First-principles data

| Compound | Case | Method | V/N [Å³/atom] |
|---|---|---|---|
| CuAu-ordered Ga0.5Al0.5As | uniaxial [001] strain of -1.2% | SevenNet-l3i5 (machine-learned potential) | 23.7 |